Simulation summary

| Crystal | Space group | Method | Remark | Bulk modulus [GPa] |
|---|---|---|---|---|
| Cs2NaP | P63/mmc | LDA | doubtful: it relaxed to a cell whose proportions differ from the given one's by over 8% | 17 |